Task: estimate the DFT-PBEsol result for Ti substituting for Mg in MgO (magnesium oxide) (site fraction 1/27).
Answer: net spin moment of the cell 1.926 μB and largest spin moment on one atom 1.319 μB

Task: estimate the DFT (r2SCAN) result for a neutral vacant Ti site (next to 4 C and 2 N) in tetragonal C2 N2 Ti3 V1 (P4/mmm) (32-atom simulation cell, with respect to the elemental phases).
Answer: formation energy 5.9 eV

Q: What does r²SCAN+SOC give for tetragonal Al1 Mo1 Ni6 (P4/mmm)?
A: The density of states within about 0.4 eV of the Fermi level is 0.772 states/eV per atom.

Task: estimate the DFT (r2SCAN) result for a neutral vacant Au site (4-fold site) in tetragonal Al1 Au2 Ca1 Ga1 (P4/nmm) (30-atom simulation cell, with respect to the elemental phases).
Answer: formation energy 1.2 eV